Computed values

1. SiH2(NHtBu)2 adsorbed on a free monolayer of h-BN, associative (non-dissociative) adsorption at 0.74 nm⁻²: r²SCAN+rVV10 net Bader charge on the adsorbate -0.01 e, vacuum level shift on adsorption -0.01 eV
2. monoclinic HfO$_{2}$ in P2$_{1}$/c, nitrogen in an interstitial position, charge +3, C1 symmetry, local vibrational mode: the 2nd highest of 3, mainly a stretch of O-N: r2SCAN (remark: its lab check passed, but had no case like this) isotope shift of the harmonic wavenumber (¹⁵N in place of ¹⁴N at the defect's N) -24.9 cm-1, isotope shift of the harmonic wavenumber (¹⁸O in place of ¹⁶O at an O 1.28 Å from the defect's N) -21.8 cm-1
3. Si(111), with one H on each top Si atom, etch step (*Si)GeH2(OH) + HF(g) → *SiH + GeH2F(OH)(g) (HF breaking the last Ge-Si back bond), 1.15 nm² cell: transition-state theory on RPBE//r²SCAN+rVV10 (remark: r2SCAN+rVV10 missed its lab check on barriers) log10 of the rate of crossing the barrier in s⁻¹ (from the gas at 1 Torr, per free site, 25 °C) -24.0, log10 of the rate of crossing the barrier in s⁻¹ (from the gas at 1 Torr, per free site, 250 °C) -12.6, log10 of the rate of crossing the barrier in s⁻¹ (from the gas at 1 Torr, per free site, 600 °C) -6.4, log10 of the rate constant of crossing the barrier in s⁻¹ (from the adsorbed state, 25 °C) -18.1, log10 of the rate constant of crossing the barrier in s⁻¹ (from the adsorbed state, 250 °C) -5.0
4. formation of the Al(SiH$_{3}$)⁺/SiH$_{3}$⁻ ion pair in electron collisions with free Al(SiH$_{3}$)$_{2}$ molecules: r²SCAN-D4//ωB97X-D3(BJ) (remark: not checked against measurements) thermochemical threshold energy at 0 K 7.83 eV
5. As_Se in free-standing monolayer 2H-MoSe$_{2}$: dielectric-dependent range-separated hybrid r²SCAN (remark: such values missed their lab check) transition level above valence band (0/-1) 0.82 eV, transition level below conduction band (0/-1) 1.62 eV, transition level relative to the vacuum level (0/-1) -5.17 eV
6. interstitial Ir in amorphous HfO$_{2}$, +1 charge state, Fermi level at the middle of the gap, averaged over supercells using the most stable site in each: HSE06 on r²SCAN geometries (remark: not checked against measurements; a learned potential made the glass; the glass settled further in some cells) solution energy (against a free Ir atom) -4.08 eV
7. wurtzite AlN with C on 4.17% of the anion sites and O on 4.17% of the anion sites, stress-free, Al48C2N44O2 cell: r²SCAN+rVV10 density 3.262 g/cm³, effective polar phonon frequency (perpendicular to c) 666 cm-1, effective polar phonon frequency (along c) 601 cm-1
8. (0001) surface of β-Si$_{3}$N$_{4}$ terminated by NH$_{2}$ (6.0 nm⁻²) and NH (6.0 nm⁻²), etch step (*N)2(*NH)Ge(NH2) + HF(g) → (*N)2(*NH)GeF + NH3(g) (HF replacing NH2; Ge in place of the reacting Si atom), lateral cell size: 1.50 nm²: r²SCAN+rVV10 highest occupied level of the slab (before the step, relative to vacuum) -4.27 eV, lowest unoccupied level of the slab (before the step, relative to vacuum) -0.57 eV, highest occupied level of the slab (after the step, with any gaseous product gone, relative to vacuum) -4.50 eV, lowest unoccupied level of the slab (after the step, with any gaseous product gone, relative to vacuum) -0.60 eV
9. amorphous InGaZnO$_{4}$ quenched at 3 K/ps, In atom (bonded to 6 O at 2.11 to 2.57 Å), defect-free, melt-quenched sample 8: r2SCAN (remark: such values missed their lab check, which had only other elements; a learned potential made the glass) quadrupole coupling C_Q of ¹¹⁵In 202 MHz, field-gradient asymmetry η 0.44
10. surface reaction SiCH₃* + H* → CH₄* + Si* on the Mo(110) surface: harmonic transition-state theory on RPBE//rev-vdW-DF2 (remark: only an estimate, as no saddle converged) log10 of the forward rate constant in s⁻¹ (200 °C, per site at unit coverages) -7.4, log10 of the forward rate constant in s⁻¹ (300 °C, per site at unit coverages) -4.0, log10 of the forward rate constant in s⁻¹ (400 °C, per site at unit coverages) -1.7, log10 of the backward rate constant in s⁻¹ (300 °C, per site at unit coverages) 0.1
11. Ni(CO)$_{4}$ adsorbed on the bare (111) facet of Cu, associative (non-dissociative) adsorption at 1.14 nm⁻²: r²SCAN+rVV10 net Bader charge on the adsorbate -0.49 e, work function change on adsorption -0.07 eV
12. SiI$_{4}$ adsorbed on a bare TiN(100) slab, coverage 0.86 per nm², reacted: split into SiI3 (on Ti) and I (on Ti), 1 I-Si bond opened: vdW-DF2 (remark: the same calculation in r2SCAN+rVV10 missed its lab check; other products may be lower) reactive adsorption energy from the gas (negative if exothermic) -3.17 eV
13. clean AlN(10$\bar{1}$0) surface, surface Al atom (bonded to 3 N, and to C of the adsorbate; 0.1 Å above the adsorbate-free surface's top heavy atom; one of 2 alike) beside reacted GaMe3 (split into CH3Ga (on Al and N) and 2 × CH3 (on Al)), adsorbed at a surface density of 1.08 × 10¹⁴ per cm²: r²SCAN on r²SCAN+rVV10 geometries (remark: other products may be lower) Bader charge of Al (ground state) 2.37 e, Bader charge of Al (with the core hole, counting its charge) 2.56 e
14. Li-Sc co-doped wurtzite ZnO with 25% Li and 25% Sc on the cation sites, zero pressure, one Zn$_{24}$Li$_{12}$Sc$_{12}$O$_{48}$ SQS, single-domain state: r2SCAN (remark: not checked against measurements) piezoelectric constant e33 2.75 C/m², piezoelectric constant e31 -0.53 C/m², piezoelectric constant e15 -0.26 C/m², piezoelectric constant e31,f of a clamped film -3.11 C/m²
15. CH$_{2}$CHCHCH$_{2}$O* + O* → CH$_{2}$CHCHCHO* + OH* on Ru(0001): harmonic transition-state theory on RPBE//rev-vdW-DF2 log10 of the forward rate constant in s⁻¹ (200 °C, per site at unit coverages) -2.8, log10 of the forward rate constant in s⁻¹ (300 °C, per site at unit coverages) 0.0, log10 of the forward rate constant in s⁻¹ (400 °C, per site at unit coverages) 1.9, log10 of the backward rate constant in s⁻¹ (300 °C, per site at unit coverages) 0.9
16. α-cristobalite SiO$_{2}$(101) with 4.9 Q³ silanols/nm², Sn atom (in C6H20HfN3O3Sn; bonded to O and 3 N) of the adsorbed product of the step Hf-O-H* + Sn(NMe2)4 → Hf-O-Sn(NMe2)3* + HNMe2 (earlier: HfCl4 binds at O-H and loses Cl as HCl, then H2O replaces the grafted group's Cl with OH, releasing HCl (three times)), adsorbed at a surface density of 0.61 × 10¹⁴ per cm²: r²SCAN ΔSCF on r²SCAN+rVV10 geometries (remark: its lab check passed, but had no case like this; its calibration, in a metal, may not carry over; the product may have lower forms) core-level Sn 3d5/2 binding energy (from the vacuum level of the adsorbate-free surface, calibrated to one measured line) 492.39 eV
17. a free-standing (001) film of 6 cation layers cut from tetragonal (P42/nmc) Hf0.5Zr0.5O2, indexed on a 3.6 × 3.6 × 5.2 Å cell, Hf and Zr in alternate planes, in-plane lattice relaxed, with areas as cut, bare: r²SCAN+rVV10 (remark: not checked against measurements; the film left that phase as it relaxed, and what it became depends on the search) mean cation Bader charge in cation layer 1 (counted from the surface, mean of both faces) 2.61 e, mean cation Bader charge in cation layer 2 (counted from the surface, mean of both faces) 2.65 e, mean cation Bader charge in cation layer 3 (counted from the surface, mean of both faces) 2.66 e
18. elementary step CH$_{3}$CH(CH$_{3}$)CH$_{3}$* + * → CH$_{3}$CH(CH$_{2}$)CH$_{3}$* + H* on θ-CuAl$_{2}$(001) with Al termination: RPBE//rev-vdW-DF2 (remark: the reactant is unbound in this method, so this means little) activation barrier from the adsorbed reactant 1.63 eV
19. a-InGaZnO (In:Ga:Zn = 4:2:3), Zn atom (bonded to 4 O; 3.44 Å from the defect) at interstitial H (charge -1; as a hydroxyl; nearest metals Zn at 2.4 Å, Ga at 2.5 Å, Zn at 3.0 Å, In at 3.2 Å and Ga at 3.3 Å): LAK on r²SCAN geometries (remark: such values missed their lab check; a learned potential made the glass; it may ionize in a larger cell; metals trap two of the electrons, and in HSE06 such forms are almost never as stable as charge +1; includes a lasting rearrangement of the glass) quadrupole coupling C_Q of ⁶⁷Zn 27.5 MHz
20. sapphire (Al$_{2}$O$_{3}$), carbon in an interstitial position, spin magnetic moments of 1 and 0 μB in charge states +1 and 0, respectively, metastable in charge state +1: DD-r²SCAN (remark: one charge is never the lowest (negative U); a lower electronic state was found) mass-weighted displacement ΔQ between the charge states (+1/0) 1.34 amu^½ Å, largest displacement of an atom between the charge states (+1/0) 0.10 Å
21. the Σ5 (310)[001] symmetric tilt grain boundary in diamond-cubic Ge: PBEsol (remark: not checked against measurements) grain boundary energy 0.260 J/m²
22. the reactant complex of the gas-phase insertion SiH(CH3)3 + SiH2 → CH3SiH2SiH(CH3)CH3, singlet: ωB97X-D3(BJ) entropy at 298 K and 1 bar relative to the separated reactants -133.1 J/(mol K), H-Si distance (additional bond between the two reactants) 1.65 Å, H-Si Mayer bond order (additional bond between the two reactants) 0.43, total Hirshfeld charge on the first reactant's atoms 0.18 e
23. L12 Al3Sc(111) / 4 atomic planes of rock-salt TiN(001) / L12 Al3Sc(111) junction, stacked bottom to top, 3:10:3 surface unit cells, max. strain 2.3%, parallel close-packed directions, aligned electrodes: r2SCAN (remark: an idealized interface) net Bader charge per area of the lower Al3Sc 1.0 e/nm², net Bader charge per area of the TiN -2.0 e/nm², net Bader charge per area of the upper Al3Sc 1.0 e/nm²
24. Si(110)–SiO$_{2}$ interface model 2, O atom (bonded to 2 Si at 1.62 to 1.63 Å with an angle of 154°; 0.8 Å into the Si from the interface) in a stack: HSE06 (remark: one small model of the interface) intrinsic-atomic-orbital (IAO) charge of O (ground state) -0.90 e
25. hydroxylated m-ZrO$_{2}$($\bar{1}$11) slab carrying 4.5 bridging OH per nm², reaction O-H* + Hf(NMe2)4 → O-Hf(NMe2)3* + HNMe2 (Hf(NMe2)4 = tetrakis(dimethylamido)hafnium), 1.33 nm² periodic slab model: rev-vdW-DF2//r²SCAN+rVV10 (remark: not checked against measurements) reaction energy (from the separated reactants to the separated products) -2.75 eV
26. product complex of the gas-phase silylation Al(CH3CH(CH3)O)(CH3)2 + Si2H6 → Al(SiH3)(CH3)2 + SiH3OCH(CH3)2, singlet state: ωB97M-V//ωB97X-D3(BJ) (remark: not checked against measurements) enthalpy at 298 K relative to the separated reactants -32.9 kJ/mol
27. the gas-phase dissociation Mo(EtCp)(CO)2⁻ → Mo(CO)2⁻ + EtCp: ωB97M-V//ωB97X-D3(BJ) (remark: not checked against measurements) dissociation energy at 0 K 4.85 eV
28. polar Pca2₁ HfO$_{2}$ with cation-site fractions of 6.25% La and 6.25% Ta, unstressed, a single quasi-random Hf$_{28}$La$_{2}$Ta$_{2}$O$_{64}$ supercell, uniform P reversal in which polar and spacer layers trade places: LDA (remark: the same calculation in r2SCAN+rVV10 missed its lab check; another path to the same state is lower; real films switch at far lower fields) intrinsic coercive field from the path's steepest slope (forward) 16.3 MV/cm, intrinsic coercive field from the path's steepest slope (backward) 17.1 MV/cm
29. a-Ga-Zn-O (cation ratio Ga:Zn = 5:1), O atom (bonded to 3 Ga; 2.83 Å from the defect) at an O vacancy holding one H (charge -1; as H on metal; the missing O was bonded to 3 Ga; nearest metals Ga at 1.6 Å, Ga at 1.8 Å, Ga at 2.1 Å, Ga at 3.4 Å and Ga at 3.4 Å): r2SCAN (remark: not checked against measurements; a learned potential made the glass; metals trap two of the electrons, and in HSE06 such forms are almost never as stable as charge +1; without the cell's charged background, about 0.2 eV higher per unit of positive charge; with the core hole its sign may differ) initial-state O 1s binding-energy shift (relative to its element's mean in the defect-free film) -0.46 eV, initial-state O 1s binding-energy shift (relative to the same atom without the defect) -0.02 eV
30. hydroxylated wurtzite ZnO(0001), with 5.6 bridging OH per nm², surface Zn atom (bonded to 5 O; 1.2 Å below the adsorbate-free surface's top heavy atom; one of 2 alike) beside reacted EtSH (split into C2H5S (on Zn) and H (on O)), coverage 0.92 per nm²: PBEsol ΔSCF on r²SCAN+rVV10 geometries (remark: its lab check passed, but had no case like this; the slab has an unscreened polarization field; the slab's own field lowers the top's lines by roughly 0.2 eV against the substrate's; other products may be lower) core-level Zn 2p3/2 binding-energy shift (relative to the substrate's own line) 0.12 eV
31. Al2 La1 in Fd$\bar{3}$m, aluminum on the lanthanum site: PBEsol + dilute-defect thermodynamics (remark: not checked against measurements) effective (Arrhenius) formation energy at 300 °C (stoichiometric crystal) 1.48 eV, effective (Arrhenius) formation energy at 300 °C (0.2 at.% excess Al) 0.00 eV, effective (Arrhenius) formation energy at 300 °C (0.2 at.% excess La) 3.43 eV
32. Gd-doped polar orthorhombic ZrO$_{2}$ (Pca2₁) with Gd on 6.25% of cation sites and charge-compensating vacancies on 1.56% of O sites, ε = -2% (biaxial), (001) film, Zr$_{30}$Gd$_{2}$O$_{63}$ SQS supercell, uniform P reversal, oxygen moving across the cation planes via a Pbcm structure: HSE06 on r²SCAN+rVV10 geometries (remark: not checked against measurements) switching barrier 169.5 meV per formula unit